C interstitial at the Σ11 (113)/[1-10] symmetric tilt GB in NiSi2 (fluorite structure), lowest-energy interstitial site, one solute atom per 0.72 nm² by DFT (r2SCAN) (remark: not checked against measurements) → segregation energy referenced to an interstitial site in bulk NiSi2 (negative values favor segregation) -2.16 eV